Task: estimate the HSE result for Cs2TiCl6 (P-3m1).
Answer: computed direct gap E<sub>g</sub>,dir 3.564 eV

Q: What does WC give for Au<sub>2</sub>PdCuIn<sub>2</sub> (P-4m2)?
A: The electronic density of states near the Fermi level (within about 0.2 eV) is 0.361 states/eV per atom.

Q: What does DFT-LDA give for PbCdSn<sub>2</sub>Se<sub>4</sub> (C2/m)?
A: The volume is 25.2 A^3/atom.

Q: What does r²SCAN give for Ba<sub>2</sub>AlBiO<sub>6</sub> (Fm-3m) (remark: without LO-TO splitting)?
A: The highest phonon wavenumber at q = 0 (without LO–TO splitting) is 683 cm⁻¹.